- Au_i in amorphous MoN, relaxation started from the biggest holes in the network, averaged over sites: DFT (r2SCAN) (remark: a learned potential made the glass) Bader charge of Au at rest -0.43 e, atomic volume of Au at its relaxed site from Bader analysis 19.4 Å^3, local magnetic moment of Au in the relaxed position 0 μ_B, minimum interatomic distance to Au at its resting site 2.32 Å
- gaseous AlBr3(SMe2), name: tribromo(dimethyl sulfide)aluminium: binary-encounter-Bethe (BEB) theory on G0W0 levels//ωB97X-D3(BJ) (remark: this method missed its lab check) maximum total electron ionization cross section σ_max 25.6 Å²
- a Si dangling bond (backed by three N) with added O near the interface of Si3N4 on the polar faces of GaN, 1.0 Å into the amorphous Si3N4 from interface 2, the N face, (000-1), of GaN against Si3N4: HISS (remark: one site in one model; the site was built around H, so may be tight; a lower structure may be missing; the passivant also bonds to other atoms; its rebonding leaves an atom further out short of a bond; not checked against measurements) final-minus-initial energy of the passivation reaction, exchanging atoms with molecular O2, at E_F = E_v + E_g/2 of GaN -2.83 eV, passivation reaction energy (negative if exothermic) from H2O, releasing H2 (Fermi level at mid-gap of GaN) -0.07 eV
- first-order saddle point on the gas-phase protolysis pathway from SiHCl2OCH3 + CH3OH to SiCl2(OCH3)2 + H2, on the singlet surface: ωB97X-D3(BJ) interatomic distance of the nascent H-H bond 1.11 Å, forming H···H Mayer bond order 0.37
- hexagonal lanthanum oxide, F(O)–Zr(La) complex, -1 charge state, spin-1/2, at the O site with 6 La neighbors at an average distance of 2.73 Å, near-C1 symmetry: r²SCAN on HSE06 geometries (remark: the cell is far too small for this state) spin population summed over all F atoms 0.00 electrons, spin population summed over all La atoms 0.56 electrons, spin population summed over all O atoms 0.43 electrons, spin population summed over all Zr atoms 0.01 electrons
- reaction Hf(CH3O)(MeCp)2(CH3)* + H* → Hf(CH3O)(MeCp)2* + CH4* on Hf/N-terminated HfN(100): RPBE//rev-vdW-DF2 (remark: this method puts whole depositions too far uphill) Δ_rE for separately adsorbed species 0.01 eV
- Si0.5Ge0.5(100)-(2×1) with one H on each dimer atom, then O added at 6.5 per nm², recoil ejection of SiO from the surface, E_kick = 17.73 eV away from the surface along its normal, on SiO as a whole incl. bridging ligands, single run, 1 Si-Ge, 2 Si-O and 1 O-Si anchoring bonds, Si 2.45 Å below the topmost atom, 1.22 nm² cell, 0 K: r²SCAN molecular dynamics pull-back force on SiO at 6.22 fs 8.20 eV/Å, pull-back force on SiO at 13.17 fs 8.42 eV/Å, pull-back force on SiO at 21.6 fs 6.47 eV/Å, pull-back force on SiO at 32.1 fs 4.22 eV/Å, pull-back force on SiO at 44.1 fs 2.11 eV/Å, pull-back force on SiO at 61.56 fs 1.28 eV/Å
- amorphous InGaZnO4 (cooled at 270 K/ps), Zn atom (bonded to 4 O; 3.00 Å from the defect) at an O vacancy holding one H (charge -1; as H on metal; the missing O was bonded to 1 In, 1 Ga and 2 Zn; nearest metals Ga at 1.7 Å, Zn at 1.9 Å, In at 2.1 Å, Zn at 2.2 Å and Zn at 3.4 Å): LAK on r²SCAN geometries (remark: such values missed their lab check; a learned potential made the glass; metals trap two of the electrons, and in HSE06 such forms are almost never as stable as charge +1) ⁶⁷Zn NQCC (C_Q) 25.4 MHz
- short-circuited V(001)/PbZr0.5Ti0.5O3(001)/V(001) capacitor with a tetragonal P4mm film, 17 cation planes thick, ending in PbO, ordered alloy, bcc V strained to fit the film, single domain: LDA on r²SCAN+rVV10 geometries (remark: the same calculation in r2SCAN+rVV10 missed its lab check; the electrode is strained by up to 5.3%; an interface reacted; includes any change in the interface's bonding) change in electron Schottky barrier height on polarization reversal (P away from minus toward the electrode) 0.32 eV
- bare AlN(10-10), ordered monolayer of the phosphonic acid C18H39O3P (R-PO(OH)2 → RPO3H* + H*, R = octadecyl, H* on a surface anion), 2.59 molecules per nm², 2 per cell: r²SCAN+rVV10 on rev-vdW-DF2 geometries (remark: this kind of calculation missed its lab check; such changes were mostly too negative; protons moved, so the layer isn't quite the equation's product) Φ_coated − Φ_uncoated (step in E_vac at zero band bending) 1.17 eV
- bare GaAs(110), etch step *AsH2 + *AsH → *As + AsH3(g) (AsH3 forming from AsH2 and a neighbouring AsH; once the site has reacted with 3 HF), 1.35 nm² cell: rev-vdW-DF2//r²SCAN+rVV10 (remark: not checked against measurements; a higher saddle may lie on the way; the initial surface may have a lower form; the reference surface relaxed to a lower form; the saddle covers only a later part of the step) activation energy 1.39 eV
- gas-phase dissociative ionization e⁻ + Ge(NH2)(dmamp) → Ge(NH2)⁺ + dmamp + 2 e⁻, dmamp: 1-dimethylamino-2-methyl-2-propoxo: PBE0-D3(BJ)//ωB97X-D3(BJ) (remark: not checked against measurements) E_th (thermochemical, 0 K) 10.81 eV
- the gas-phase ion-pair formation e⁻ + YH(tBu)2 → Y(tBu)2⁺ (rearranged) + H⁻ + e⁻: r²SCAN-D4//ωB97X-D3(BJ) (remark: not checked against measurements) E_th (thermochemical, 0 K) 7.12 eV
- subsurface interstitial N under the stepped Ru(10-15) surface, the most weakly bound atom of an adsorbed layer of 4.9 N atoms/nm² (5 per cell), with the others left on the surface, most stable site up to 2.15 Å deep: rev-vdW-DF2 (remark: this method missed its lab check on pure metals) ΔE relative to on-surface N 1.27 eV
- amorphous mixed oxide of indium, gallium and zinc in the atomic proportions 2:3:1, Ga atom (bonded to 4 O; to 5 O without the defect; 2.79 Å from the defect) at an O vacancy (charge +2; the missing O was bonded to 2 In and 1 Ga; nearest metals In at 2.1 Å, In at 2.4 Å, Ga at 2.8 Å, Ga at 3.1 Å and Zn at 3.3 Å): DFT (r2SCAN) (remark: such values missed their lab check; a learned potential made the glass; includes a lasting rearrangement of the glass) NQCC C_Q for Ga-71 17.7 MHz, electric field gradient asymmetry parameter 0.23
- β-PbF2(111), reaction Pb* + F* + HCOOH(g) → Pb(HCOO)* + HF(g) at a top Pb atom (originally bonded to 7 F), 1.35 nm² cell: r²SCAN+rVV10 (remark: not checked against measurements; may include a rearrangement of the surface) reaction energy for uptake of the ligand -0.08 eV